Relaxed structures from a DFT study of an O vacancy near the interface of amorphous Al2O3 on amorphous SiO2

They can include metastable forms and reference structures, such as a clean host or a free molecule. Learned potentials proposed many of the starting structures, and made any amorphous part.

A reaction's end (Al52H2O147Si35, charge +2), relaxed in r2SCAN:
236
Lattice="11 0 0 0 11 0 0 0 24.3453" pbc="T T T"
Al 5.394 0.967 0.141
Al 2.409 8.226 0.067
Al 2.536 2.852 0.171
O 2.9 6.273 0.212
Si 7.135 7.39 0.287
O 1.085 1.884 0.379
Si 8.912 5.085 0.422
O 4.186 8.678 0.393
O 4.102 2.103 0.585
Al 6.034 4.835 0.625
O 2.268 10.187 0.666
Al 0.786 0.158 0.782
Al 10.563 2.759 0.813
Al 9.946 7.645 1.108
O 9.531 1.453 1.182
O 7.67 4.306 1.203
O 6.092 6.588 1.312
O 8.179 8.24 1.259
Al 3.77 10.046 1.551
O 5.165 0.097 1.743
O 9.604 5.955 1.651
O 1.937 7.854 1.745
O 2.648 3.697 1.805
Al 2.474 6.179 1.982
O 5.451 4.08 2.091
Al 4.18 2.928 2.234
O 10.985 3.524 2.352
Al 8.51 1.204 2.51
O 10.62 8.443 2.45
O 0.607 10.793 2.554
Al 1.356 9.149 2.814
Al 7.723 9.056 2.821
O 7.51 10.763 2.754
Al 7.146 3.993 3.012
Al 10.372 5.063 3.022
O 7.084 2.175 3.098
O 1.275 5.494 3.129
Al 5.544 6.629 3.07
O 3.778 6.383 3.234
O 3.145 9.778 3.183
Al 5.906 0.771 3.274
Al 1.519 3.593 3.271
O 6.389 8.133 3.596
O 4.422 1.905 3.654
O 8.829 4.193 3.725
Al 0.286 0.802 3.945
O 9.581 1.337 3.935
O 1.637 1.902 3.942
O 6.413 5.389 4.013
Al 10.332 7.958 4.145
O 8.739 8.674 4.208
O 10.077 6.276 4.256
O 2.795 3.948 4.469
O 0.976 8.561 4.505
O 5.525 10.729 4.709
Al 2.943 5.67 4.794
Al 3.817 10.182 4.759
Al 3.163 2.237 5.029
Al 9.354 2.649 5.129
O 10.902 3.48 5.239
Al 9.046 5.3 5.34
Al 7.359 8.186 5.31
O 0.119 10.866 5.505
O 2.921 0.433 5.637
O 3.447 8.744 5.728
O 4.366 5.525 5.771
Al 6.151 5.819 5.816
O 7.901 6.543 5.832
O 8.299 3.776 6.032
Al 1.746 8.257 6.048
O 1.938 6.527 6.185
O 5.884 7.596 6.247
O 7.908 9.908 6.186
Al 9.485 10.818 6.349
Al 6.404 10.967 6.291
H 10.245 8.036 6.474
Al 1.503 0.074 6.631
O 9.432 1.545 6.594
O 6.574 1.603 6.647
O 3.58 2.828 6.735
O 10.218 5.49 6.701
Al 0.033 3.985 6.898
O 6.097 4.549 7.092
Al 4.56 8.4 7.06
Al 7.144 3.124 7.152
Al 4.322 4.493 7.265
O 5.506 9.898 7.286
O 1.541 9.459 7.438
O 1.621 4.218 7.562
H 8.201 8.672 7.628
O 1.196 1.465 7.652
Al 9.921 6.857 7.717
Al 1.899 5.906 8.008
O 9.892 10.701 8.097
Al 2.484 2.753 8.199
O 3.679 6.001 8.239
Al 10.466 1.474 8.302
O 10.179 3.26 8.325
O 8.631 8.283 8.431
O 0.451 6.859 8.622
O 8.672 5.838 8.716
O 3.863 8.825 8.654
O 7.423 3.328 8.946
O 4.277 3.724 9.002
Al 2.267 9.353 9.138
Al 5.564 9.7 9.053
Al 8.998 4.159 9.287
Al 8.856 9.918 9.283
Al 7.568 7.021 9.381
O 7.213 10.466 9.352
O 6.119 8.008 9.6
O 4.968 0.281 9.687
Al 5.892 3.736 9.808
O 1.956 2.715 9.891
O 1.925 5.391 9.897
Al 3.832 5.393 10.03
O 2.29 10.875 10.007
O 10.777 1.191 10.142
O 5.729 5.413 10.305
O 1.85 8.131 10.447
Al 6.589 0.774 10.524
Al 0.698 6.7 10.479
Al 1.517 1.3 10.837
O 9.539 10.021 10.834
O 8.238 1.322 10.91
O 9.73 4.3 10.853
O 5.902 2.53 11.111
Al 1.626 4.029 11.146
O 7.73 6.899 11.106
O 10.23 7.415 11.054
Al 3.958 10.935 11.082
Si 9.623 0.579 11.203
O 4.001 6.835 11.182
Al 5.836 7.072 11.271
O 3.345 4.17 11.661
Si 2.994 8.028 11.669
O 3.829 9.343 11.686
O 5.751 0.041 11.932
O 2.971 0.992 12.093
O 0.993 5.538 12.095
Si 9.027 7.235 12.09
O 0.947 2.607 12.17
O 7.569 4.074 12.274
Si 9.135 4.431 12.364
Si 6.398 3.064 12.63
O 10.22 0.82 12.678
O 5.997 7.848 12.825
O 9.251 5.905 12.975
O 2.203 7.639 13.011
O 8.563 8.397 13.099
Si 10.814 2.193 13.322
Si 3.663 4.043 13.269
O 5.273 3.979 13.35
O 9.803 3.419 13.402
Si 6.051 0.322 13.504
O 6.797 1.78 13.527
Si 1.629 6.187 13.482
Si 3.185 1.114 13.733
Si 7.086 8.507 13.814
O 3.106 2.705 14.005
O 2.884 5.273 13.977
O 6.878 10.11 14.114
O 4.601 0.508 14.186
O 2.065 0.229 14.458
O 0.525 6.38 14.608
O 0.18 1.86 14.845
O 7.088 7.789 15.253
Si 0.991 0.669 15.599
Si 10.934 6.511 16.11
O 0.116 10.427 16.092
O 9.753 5.432 16.369
O 10.345 7.998 16.371
O 1.775 1.266 16.849
Si 6.875 7.854 16.852
O 1.153 6.234 17.121
O 5.402 7.293 17.207
Si 10.669 9.34 17.217
O 7.076 9.422 17.326
O 7.796 6.723 17.55
O 8.162 1.166 17.613
O 1.716 3.714 17.613
Si 8.822 5.494 17.708
O 8.179 3.991 17.919
O 3.228 8.338 17.928
Si 1.86 2.208 18.139
Si 1.873 5.226 18.144
O 9.44 9.931 18.064
Si 7.97 10.573 18.097
O 3.425 5.687 18.173
Si 4.224 7.102 18.261
O 0.744 8.981 18.355
Si 8.011 2.507 18.586
O 3.302 1.992 18.846
O 9.761 6.004 18.931
Si 2.208 8.997 18.984
O 0.751 1.74 19.254
O 6.537 2.272 19.255
O 2.59 10.515 19.282
O 1.153 5.244 19.606
O 7.312 10.756 19.582
O 9.071 2.433 19.839
O 4.708 7.204 19.829
Si 3.337 0.78 19.923
O 4.838 0.367 20.205
Si 6.338 0.928 20.159
Si 10.71 5.706 20.201
O 2.346 8.118 20.35
Si 0.824 1.365 20.848
Si 3.663 7.475 21.041
O 9.823 4.678 21.071
O 2.419 1.237 21.209
Si 9.589 3.116 21.224
O 0.069 0.023 21.333
O 0.035 6.852 21.259
O 6.592 1.29 21.694
O 0.038 2.52 21.66
O 3.356 6.151 21.919
O 4.327 8.54 22.077
O 9.905 8.918 22.137
O 8.512 2.861 22.41
Si 0.015 7.798 22.541
Si 10.124 10.458 22.536
O 8.726 0.246 22.674
Si 7.728 1.5 22.8
O 1.501 8.277 22.97
O 2.571 3.995 23.269
Si 3.468 5.319 23.291
Si 5.039 9.12 23.364
O 5.052 10.695 23.399
O 5.017 4.952 23.631
O 6.478 8.382 23.595
O 7.931 6.147 23.939
O 10.45 7.144 23.925
O 10.762 10.404 24.013
O 6.941 1.658 24.214
O 9.991 4.096 24.201

A reaction's end (Al52H2O147Si35, charge +2), relaxed in r2SCAN:
236
Lattice="11 0 0 0 11 0 0 0 24.3453" pbc="T T T"
Al 5.399 1.021 0.112
Al 2.524 2.879 0.148
Al 2.382 8.212 0.069
O 2.9 6.298 0.218
O 1.06 1.932 0.35
Si 7.097 7.466 0.298
O 4.121 8.764 0.334
Si 8.883 5.152 0.431
O 4.103 2.152 0.561
Al 6.011 4.917 0.647
Al 0.645 0.233 0.799
Al 10.555 2.819 0.808
O 2.14 10.209 0.761
Al 9.918 7.694 1.018
O 9.601 1.442 1.191
O 7.644 4.377 1.216
O 8.168 8.305 1.246
O 6.056 6.67 1.329
Al 3.735 10.135 1.495
O 5.165 0.143 1.703
O 9.584 6.024 1.657
O 2.624 3.721 1.784
O 1.976 7.882 1.764
Al 2.486 6.218 2.001
O 5.423 4.143 2.098
Al 4.165 2.978 2.217
O 10.654 8.537 2.295
O 10.953 3.564 2.358
Al 8.518 1.265 2.503
O 0.548 10.886 2.582
Al 1.399 9.275 2.711
O 7.521 10.825 2.739
Al 7.737 9.119 2.829
Al 7.12 4.064 3.024
Al 10.354 5.11 3.032
O 7.075 2.238 3.055
O 1.245 5.533 3.08
Al 5.55 6.718 3.108
O 3.149 9.881 3.142
Al 5.904 0.829 3.235
Al 1.511 3.668 3.253
O 3.781 6.44 3.264
O 4.388 1.943 3.625
O 6.415 8.212 3.61
O 8.802 4.265 3.739
O 9.56 1.447 3.949
Al 10.38 8.009 3.938
Al 0.254 0.88 3.967
O 1.573 2.011 4.008
O 6.399 5.451 4.021
O 8.807 8.713 4.179
O 10.121 6.356 4.267
O 2.818 4.018 4.429
O 0.978 8.614 4.433
Al 3.82 10.289 4.707
O 5.513 10.816 4.67
Al 3 5.713 4.825
Al 3.144 2.308 5.026
Al 9.331 2.787 5.115
O 10.823 3.728 5.258
Al 9.103 5.408 5.39
Al 7.412 8.29 5.359
O 0.096 10.913 5.491
O 2.901 0.491 5.616
O 3.497 8.816 5.637
O 4.402 5.572 5.807
Al 6.19 5.89 5.84
O 7.921 6.626 5.806
Al 1.834 8.305 5.942
O 7.892 10.059 6.031
O 8.326 3.902 6.088
Al 6.397 0.062 6.243
O 1.973 6.587 6.179
O 5.905 7.666 6.231
Al 9.434 10.949 6.281
H 10.207 8.108 6.35
Al 1.488 0.104 6.613
O 6.589 1.708 6.553
O 9.463 1.664 6.57
O 3.558 2.903 6.718
O 10.208 5.696 6.808
H 10.521 8.619 6.799
Al 10.956 4.109 6.959
Al 4.591 8.506 6.988
O 6.125 4.625 7.139
Al 7.156 3.192 7.165
Al 4.353 4.531 7.297
O 5.513 9.992 7.255
O 1.56 9.456 7.375
O 1.202 1.494 7.634
O 1.569 4.265 7.577
Al 1.913 5.935 8.037
O 9.881 10.724 8
Al 2.469 2.8 8.192
Al 9.842 6.72 8.151
Al 10.473 1.495 8.274
O 3.674 5.975 8.286
O 10.153 3.288 8.36
O 8.788 8.121 8.539
O 3.887 8.819 8.592
O 0.494 6.889 8.702
O 8.586 5.683 8.893
O 7.372 3.24 8.973
O 4.265 3.691 9.001
Al 5.622 9.687 9.022
Al 2.297 9.336 9.113
Al 8.875 9.793 9.135
O 7.257 10.443 9.29
Al 8.94 4.02 9.424
Al 7.62 7.08 9.431
O 6.132 8.004 9.643
O 5.01 0.251 9.679
Al 5.853 3.69 9.84
O 1.948 2.717 9.885
O 1.929 5.378 9.941
O 2.325 10.859 9.976
O 10.804 1.162 10.089
Al 3.825 5.372 10.08
O 5.687 5.352 10.375
Al 6.641 0.731 10.494
O 1.888 8.144 10.469
Al 0.759 6.696 10.567
O 9.554 9.976 10.706
Al 1.536 1.278 10.807
O 8.275 1.313 10.867
O 9.771 4.198 10.932
Si 9.643 0.514 11.12
O 5.898 2.481 11.134
O 10.251 7.335 11.111
Al 4.001 10.921 11.073
Al 1.614 3.998 11.171
O 4.007 6.835 11.209
O 7.727 6.854 11.159
Al 5.847 7.031 11.298
O 3.34 4.141 11.687
Si 3.021 8.037 11.703
O 3.84 9.358 11.741
O 5.817 10.993 11.913
O 3.001 0.989 12.063
O 1.016 5.506 12.142
Si 9.031 7.172 12.133
O 0.942 2.557 12.165
O 7.573 4.033 12.282
Si 9.142 4.365 12.424
O 10.235 0.741 12.608
Si 6.403 3.019 12.642
O 6 7.815 12.855
O 9.254 5.842 13.027
O 2.213 7.62 13.029
O 8.583 8.353 13.127
Si 10.802 2.105 13.295
Si 3.669 4.008 13.291
O 9.787 3.325 13.448
O 5.278 3.925 13.375
Si 6.085 0.284 13.488
O 6.832 1.74 13.531
Si 1.66 6.164 13.516
Si 3.204 1.083 13.707
Si 7.1 8.474 13.83
O 3.096 2.668 14.012
O 2.914 5.249 14.009
O 4.627 0.487 14.147
O 6.896 10.076 14.13
O 2.1 0.171 14.427
O 0.547 6.367 14.63
O 0.175 1.755 14.812
O 7.113 7.762 15.273
Si 1.026 0.604 15.569
Si 10.934 6.487 16.12
O 0.168 10.362 16.089
O 9.746 5.411 16.358
O 10.332 7.966 16.389
O 1.806 1.238 16.805
Si 6.88 7.834 16.865
O 1.146 6.21 17.139
O 5.403 7.268 17.197
Si 10.672 9.311 17.22
O 7.07 9.402 17.347
O 8.155 1.152 17.601
O 1.708 3.684 17.584
O 7.798 6.708 17.576
Si 8.821 5.473 17.7
O 8.167 3.976 17.897
O 3.204 8.281 17.9
O 9.445 9.931 18.047
Si 1.867 2.175 18.099
Si 1.879 5.188 18.135
Si 7.971 10.562 18.094
O 3.434 5.64 18.158
Si 4.22 7.063 18.24
O 0.729 8.952 18.376
Si 8.009 2.496 18.566
O 3.305 1.979 18.821
O 9.776 5.959 18.92
Si 2.21 8.974 18.957
O 0.753 1.692 19.205
O 6.536 2.268 19.239
O 2.624 10.493 19.206
O 1.172 5.197 19.604
O 7.328 10.759 19.587
O 9.077 2.437 19.814
O 4.706 7.184 19.806
Si 3.345 0.754 19.882
Si 6.339 0.928 20.148
O 4.845 0.354 20.187
Si 10.731 5.68 20.186
O 2.357 8.133 20.345
Si 0.823 1.33 20.801
Si 3.68 7.495 21.021
O 9.847 4.67 21.082
O 2.414 1.183 21.168
Si 9.611 3.104 21.2
O 0.063 6.852 21.214
O 0.044 0.003 21.289
O 0.065 2.503 21.613
O 6.579 1.318 21.681
O 3.365 6.197 21.931
O 4.36 8.587 22.017
O 9.895 8.896 22.111
O 8.554 2.833 22.398
Si 0.013 7.784 22.503
Si 10.104 10.442 22.496
O 8.694 0.212 22.625
Si 7.735 1.493 22.773
O 1.482 8.286 22.971
O 2.571 4.03 23.252
Si 3.47 5.351 23.291
Si 5.006 9.191 23.324
O 4.99 10.768 23.368
O 5.017 4.994 23.635
O 6.444 8.467 23.612
O 10.432 7.102 23.87
O 7.891 6.216 23.956
O 10.73 10.41 23.977
O 6.974 1.655 24.202
O 9.941 4.14 24.209

A reaction's end (Al52H2O147Si35, charge +2), relaxed in HSE06:
236
Lattice="11 0 0 0 11 0 0 0 24.3453" pbc="T T T"
Al 2.379 8.415 0.047
Al 5.363 0.999 0.109
Al 2.527 2.9 0.096
O 2.864 6.366 0.189
O 1.073 1.949 0.343
Si 7.121 7.453 0.27
Si 8.897 5.191 0.373
O 4.179 8.726 0.4
O 4.096 2.165 0.494
Al 5.998 4.857 0.549
O 2.348 10.303 0.604
Al 0.842 0.217 0.736
Al 10.54 2.841 0.721
O 9.455 1.559 0.953
O 7.65 4.371 1.114
O 6.058 6.572 1.192
Al 9.872 7.749 1.189
O 8.117 8.293 1.293
Al 3.797 10.069 1.594
O 5.136 0.211 1.747
O 2.667 3.719 1.731
O 9.509 6.036 1.667
O 1.865 8.015 1.721
Al 2.394 6.335 1.909
O 5.449 4.11 2.045
Al 4.186 2.941 2.15
Al 8.495 1.224 2.302
O 10.95 3.587 2.294
O 0.614 10.866 2.511
O 10.527 8.474 2.598
O 7.524 10.807 2.723
Al 7.104 4.096 2.914
Al 10.332 5.125 2.943
Al 5.435 6.776 2.911
Al 7.481 9.071 2.865
Al 1.268 9.225 2.886
O 1.196 5.575 2.973
O 7.129 2.253 3.068
Al 1.54 3.698 3.11
O 5.91 8.414 3.1
O 3.689 6.444 3.168
O 3.086 9.896 3.199
Al 5.954 0.849 3.252
O 9.644 1.491 3.608
O 4.407 2.016 3.632
O 8.752 4.211 3.691
Al 0.268 0.965 3.847
O 1.602 2.061 3.903
O 6.389 5.59 3.914
O 8.453 8.405 4.228
O 10.09 6.191 4.33
Al 10.217 7.922 4.271
O 2.702 4.082 4.415
O 0.874 8.684 4.594
Al 2.934 5.768 4.723
Al 3.883 10.36 4.707
O 5.593 10.916 4.728
Al 8.92 2.576 4.826
Al 3.124 2.372 4.981
O 10.483 3.344 5.391
Al 9.219 5.029 5.379
O 0.03 0.178 5.503
O 2.889 0.554 5.577
O 3.537 8.857 5.622
O 8.259 1.135 5.695
Al 6.053 5.846 5.684
O 4.3 5.655 5.771
Al 7.718 8.21 5.834
O 8.098 3.708 5.999
Al 1.865 8.376 5.999
O 7.977 6.31 6.092
O 1.93 6.623 6.1
O 6.04 7.629 6.124
H 9.997 7.922 6.245
Al 6.627 0.237 6.282
Al 9.405 10.982 6.266
O 8.091 9.816 6.398
Al 1.481 0.204 6.57
O 3.462 2.998 6.677
O 10.255 5.414 6.813
Al 4.74 8.575 6.859
O 6.131 1.705 7.036
Al 10.918 3.815 6.997
H 7.932 5.984 7.026
O 6.023 4.678 7.068
Al 6.951 3.168 7.196
O 5.703 9.981 7.177
Al 4.269 4.559 7.272
O 1.599 9.577 7.362
O 1.262 1.517 7.711
O 1.467 4.2 7.673
Al 1.813 5.914 7.819
Al 9.932 6.866 7.758
O 9.856 0.093 7.99
Al 2.545 2.836 8.288
O 10.001 3.029 8.322
O 3.496 5.872 8.316
O 0.522 6.945 8.52
O 8.912 8.211 8.476
O 3.998 8.808 8.462
Al 10.763 1.474 8.7
O 8.634 5.79 8.682
Al 5.716 9.667 8.946
O 7.315 3.389 8.967
O 4.186 3.617 8.988
Al 2.451 9.432 9.022
Al 8.915 9.913 9.014
Al 8.906 4.098 9.319
O 7.302 10.48 9.254
Al 7.842 7.192 9.466
O 6.269 7.988 9.598
O 5.043 0.092 9.749
O 1.84 2.693 9.949
Al 5.778 3.658 9.857
O 2.451 10.876 10.005
O 1.772 5.428 10.2
Al 3.688 5.356 10.151
O 10.931 0.971 10.347
Al 0.747 6.88 10.332
O 1.926 8.241 10.291
O 5.562 5.298 10.394
Al 6.662 0.662 10.525
O 9.572 9.865 10.617
O 9.77 4.174 10.819
O 8.322 1.168 10.947
Al 1.683 1.221 10.958
O 5.917 2.396 11.098
O 7.786 6.732 11.132
O 4.011 6.91 11.101
O 10.293 7.225 11.139
Al 5.868 6.973 11.207
Al 4.078 10.804 11.183
Si 9.653 0.328 11.251
Al 1.519 3.935 11.317
Si 2.933 7.998 11.632
O 3.315 4.124 11.692
O 3.656 9.332 11.968
O 5.825 10.924 11.963
O 3.143 0.984 12.119
O 7.597 3.969 12.162
Si 9.063 7.044 12.156
O 0.97 2.323 12.268
Si 9.179 4.254 12.342
Si 6.441 2.972 12.595
O 0.866 4.916 12.614
O 1.917 7.314 12.662
O 10.188 0.519 12.757
O 6.044 7.786 12.755
O 9.267 5.706 13.022
O 8.605 8.233 13.133
Si 10.771 1.935 13.34
O 9.704 3.115 13.317
O 5.33 3.907 13.301
Si 3.721 4.038 13.293
Si 6.122 0.252 13.528
O 6.86 1.71 13.509
Si 1.608 5.962 13.563
Si 3.278 1.116 13.77
Si 7.103 8.412 13.793
O 3.17 2.704 14.04
O 3.06 5.329 14.013
O 6.949 10.022 14.102
O 4.687 0.487 14.226
O 2.14 0.242 14.477
O 0.663 6.431 14.752
O 0.117 1.714 14.882
O 7.034 7.724 15.245
Si 1.056 0.63 15.628
O 0.261 10.354 16.147
Si 10.979 6.522 16.204
O 9.803 5.429 16.429
O 10.343 7.99 16.443
O 1.821 1.32 16.837
Si 6.867 7.832 16.847
O 5.397 7.291 17.238
O 1.155 6.272 17.263
Si 10.69 9.335 17.266
O 7.099 9.403 17.3
O 7.794 6.706 17.541
O 8.134 1.175 17.6
O 1.716 3.741 17.682
Si 8.835 5.498 17.738
O 8.192 3.994 17.938
O 3.209 8.329 17.933
O 9.448 9.983 18.043
Si 7.96 10.578 18.074
Si 1.874 2.223 18.153
Si 1.873 5.239 18.25
O 3.426 5.694 18.279
Si 4.221 7.114 18.294
O 0.72 8.988 18.443
Si 8.005 2.508 18.584
O 3.308 2.012 18.873
O 9.74 6.031 18.98
Si 2.211 9.007 18.995
O 0.759 1.708 19.236
O 6.534 2.28 19.257
O 2.628 10.523 19.253
O 7.285 10.755 19.551
O 1.122 5.237 19.694
O 9.06 2.413 19.84
O 4.723 7.269 19.849
Si 3.34 0.786 19.929
O 4.838 0.395 20.24
Si 6.342 0.936 20.159
Si 10.673 5.712 20.259
O 2.347 8.146 20.364
Si 0.814 1.363 20.833
Si 3.666 7.518 21.049
O 9.754 4.671 21.076
O 2.402 1.215 21.209
Si 9.583 3.104 21.215
O 0.026 0.054 21.342
O 10.991 6.814 21.367
O 0.058 2.553 21.617
O 6.63 1.296 21.686
O 3.343 6.191 21.9
O 4.306 8.574 22.098
O 9.896 8.928 22.156
O 8.562 2.818 22.44
Si -0.001 7.826 22.596
Si 10.115 10.465 22.553
O 8.696 0.199 22.72
Si 7.741 1.482 22.821
O 1.486 8.343 22.953
O 2.473 4.086 23.246
Si 3.405 5.384 23.281
Si 5.03 9.161 23.369
O 5.036 10.731 23.379
O 4.934 4.938 23.6
O 6.475 8.451 23.579
O 7.96 6.261 23.884
O 10.472 7.26 24.034
O 10.794 10.431 24.014
O 6.922 1.664 24.215
O 10.009 4.237 24.17

A reaction's end (Al52H2O147Si35, charge +2), relaxed in HSE06:
236
Lattice="11 0 0 0 11 0 0 0 24.3453" pbc="T T T"
Al 1.873 9.145 0.023
Al 5.394 1.015 0.08
Al 2.495 2.834 0.07
O 0.933 2.029 0.219
Si 8.762 5.283 0.32
Si 7.028 7.564 0.269
O 3.805 8.971 0.275
O 4.142 2.193 0.42
O 3.054 6.108 0.381
Al 5.817 4.962 0.49
Al 10.523 2.94 0.778
O 2.197 10.758 0.827
Al 0.494 0.478 1.007
O 7.48 4.457 0.951
O 5.974 6.654 1.174
Al 9.836 7.803 1.175
O 9.736 1.431 1.287
O 8.069 8.387 1.274
O 9.406 6.099 1.614
O 1.729 8.24 1.615
Al 3.674 10.202 1.61
O 5.114 0.218 1.732
O 2.584 3.467 1.763
Al 2.369 6.583 1.876
O 5.326 4.164 1.972
Al 4.171 2.899 2.098
O 10.979 3.59 2.352
Al 8.501 1.319 2.528
O 10.459 8.597 2.587
Al 7.018 4.134 2.739
O 0.501 0.015 2.776
Al 10.274 5.148 2.842
O 1.178 5.644 2.788
O 7.501 10.894 2.798
Al 5.406 6.84 2.916
Al 7.44 9.152 2.856
O 7.005 2.297 2.981
Al 1.183 9.34 2.955
Al 1.593 3.876 3.136
O 5.882 8.477 3.111
Al 5.894 0.868 3.241
O 3.644 6.652 3.233
O 3.02 9.897 3.226
O 8.712 4.162 3.307
O 4.375 2.008 3.614
O 6.333 5.561 3.805
Al 0.182 1.199 4.034
O 9.467 1.634 3.998
O 1.518 2.3 4.125
O 10.148 6.316 4.144
O 8.401 8.592 4.224
Al 10.114 8.052 4.252
O 2.888 4.251 4.395
O 0.809 8.749 4.681
Al 3.853 10.277 4.721
O 5.524 10.908 4.741
Al 8.945 3.228 4.818
Al 3.156 5.911 4.825
Al 3.142 2.432 4.956
O 10.511 3.846 5.36
O 2.886 0.532 5.541
Al 6.459 5.544 5.614
Al 9.615 5.67 5.635
O 3.675 8.724 5.588
O 10.979 0.467 5.681
O 8.121 4.795 5.708
Al 7.858 8.498 5.94
O 4.529 6.02 5.969
Al 1.959 8.407 5.996
O 8.087 10.342 6.123
O 8.406 2.195 6.218
O 2.029 6.658 6.152
O 6.599 7.252 6.218
O 9.368 7.498 6.196
Al 9.288 0.621 6.331
Al 6.374 10.947 6.332
Al 1.51 0.267 6.59
O 3.475 2.992 6.636
O 5.978 4.175 6.712
Al 4.876 7.929 6.724
H 10.299 9.191 6.801
Al 0.042 3.917 7.017
O 5.952 9.405 7.045
O 10.615 5.593 7.062
O 6.119 1.354 7.221
Al 7.01 2.806 7.195
Al 4.333 4.506 7.265
H 10.807 9.401 7.291
O 1.764 9.646 7.337
O 1.595 4.202 7.7
O 1.324 1.536 7.774
Al 1.805 5.949 7.902
Al 9.95 7.008 7.902
O 9.714 0.36 8.071
Al 2.61 2.818 8.293
O 10.102 3.144 8.308
O 4.056 8.621 8.322
O 3.549 5.803 8.351
O 0.608 7.172 8.59
O 8.889 8.334 8.559
O 8.743 5.86 8.74
Al 10.82 1.588 8.765
O 7.366 3.401 8.879
O 4.271 3.521 8.929
Al 5.699 9.435 8.868
Al 2.588 9.388 8.98
Al 8.929 10.032 9.061
O 7.252 10.378 9.204
Al 8.951 4.164 9.283
Al 7.867 7.213 9.473
O 6.248 7.862 9.612
O 5.008 10.855 9.696
Al 5.833 3.612 9.813
O 1.863 2.687 9.952
O 2.477 10.829 10.011
Al 3.712 5.349 10.175
O 1.767 5.457 10.171
O 2.061 8.261 10.326
O 10.956 0.998 10.384
O 5.585 5.235 10.384
Al 0.815 6.967 10.39
Al 6.636 0.545 10.458
O 9.632 9.877 10.634
O 9.809 4.136 10.802
O 8.303 1.09 10.887
Al 1.722 1.202 10.961
O 5.94 2.317 11.016
O 7.823 6.718 11.136
O 4.061 6.868 11.154
Al 5.914 6.897 11.217
O 10.338 7.238 11.185
Al 4.075 10.725 11.179
Si 9.671 0.34 11.267
Al 1.511 3.933 11.292
O 3.318 4.12 11.651
Si 3.003 7.978 11.685
O 5.822 10.883 11.928
O 3.183 0.964 12.099
O 7.621 3.905 12.078
O 3.692 9.31 12.089
Si 9.091 7.025 12.17
O 1.006 2.312 12.277
Si 9.194 4.224 12.313
Si 6.469 2.903 12.516
O 0.883 4.892 12.609
O 1.921 7.275 12.639
O 6.063 7.735 12.746
O 10.177 0.539 12.778
O 9.266 5.666 13.01
O 5.359 3.85 13.213
Si 3.753 4.014 13.247
O 8.621 8.196 13.161
Si 10.801 1.943 13.347
O 9.719 3.108 13.314
O 6.895 1.658 13.447
Si 6.139 0.209 13.492
Si 1.636 5.926 13.557
Si 3.312 1.103 13.75
Si 7.106 8.362 13.792
O 3.204 2.692 14.012
O 3.106 5.308 13.975
O 6.948 9.976 14.079
O 4.721 0.479 14.209
O 2.173 0.242 14.466
O 0.708 6.378 14.761
O 0.166 1.733 14.887
O 6.991 7.642 15.222
Si 1.079 0.612 15.612
O 0.26 10.318 16.043
Si 0.008 6.462 16.208
O 9.821 5.376 16.411
O 10.398 7.939 16.439
Si 6.864 7.767 16.827
O 1.816 1.242 16.871
Si 10.728 9.321 17.201
O 7.12 9.352 17.194
O 1.166 6.192 17.276
O 5.417 7.233 17.294
O 7.82 6.659 17.507
O 8.117 1.141 17.568
Si 8.843 5.44 17.716
O 1.709 3.66 17.758
O 8.179 3.943 17.918
O 3.227 8.278 17.937
O 9.466 9.96 17.95
Si 7.968 10.521 17.979
Si 1.909 2.134 18.194
Si 1.886 5.175 18.279
O 3.438 5.624 18.269
Si 4.22 7.053 18.33
O 0.778 9.082 18.384
Si 8.053 2.455 18.582
O 3.37 1.941 18.863
O 9.744 5.96 18.963
Si 2.244 8.992 18.993
O 0.836 1.579 19.303
O 2.755 10.461 19.347
O 6.663 2.197 19.402
O 7.28 10.608 19.443
O 1.139 5.231 19.724
O 9.195 2.388 19.756
O 4.661 7.188 19.898
Si 3.431 0.767 19.978
Si 6.465 0.786 20.193
O 4.923 0.427 20.35
Si 10.675 5.689 20.252
O 2.278 8.084 20.331
Si 0.919 1.329 20.915
O 9.797 4.634 21.09
Si 3.591 7.506 21.083
Si 9.622 3.064 21.172
O 2.513 1.249 21.253
O 10.906 6.848 21.327
O 0.262 10.99 21.549
O 0.072 2.497 21.624
O 6.968 0.823 21.704
O 3.211 6.25 21.999
O 4.265 8.654 21.999
O 8.518 2.788 22.326
O 9.872 8.969 22.257
Si 10.976 7.805 22.59
Si 10.309 10.429 22.723
Si 7.878 1.409 22.861
O 1.454 8.389 22.897
O 9.083 0.371 23.098
O 2.477 4.035 23.226
Si 3.394 5.348 23.318
Si 4.821 9.267 23.34
O 4.924 10.84 23.304
O 4.971 4.931 23.4
O 6.264 8.583 23.693
O 7.914 6.433 23.839
O 10.49 7.252 24.043
O 7.004 1.597 24.21
O 9.839 4.229 24.205
O 0.044 10.197 24.21
